r2SCAN+rVV10 run on Zn2Cd3HgTe2Se4 (P-4m2), V_Cd⁰ finished: change of the net moment by a vacancy = 0.00 μB
DFT-r2SCAN run on TlCd2O5B (P2/m) finished: formation energy = -1.5 eV/atom
the study of doping limits (r2SCAN, against HSE06's band edges) run on YSe2H (Pmn21) finished: p-type doping limit above the valence-band top = 0.60 eV, n-type doping limit below the conduction-band bottom = 1.45 eV, lower doping limit = 0.60 eV
DFT-HSE06 run on lithium bismuth titanium oxide (LiBiTiO4) (P21/c) finished: theoretical least direct gap = 3.94 eV
r2SCAN+rVV10 run on rubidium molybdate (Fd-3m) finished: formation energy = -2.2 eV/atom [observed: Rb2MoO4 (C2/m): formation enthalpy -1493.7 kJ/mol]
r2SCAN+D4 run on niobium sulfide (Nb4S) (P4/nmm) finished: magnetic moment = 0.0 μB/atom
DFT-r2SCAN run on titanium gold carbide (Ti3Au2C2) (P63mc) finished: shear modulus = 79 GPa, Young's modulus = 205 GPa
DFT-r2SCAN run on SnLi2GeS4 (Cm) finished: magnetic moment = 0.0 μB/atom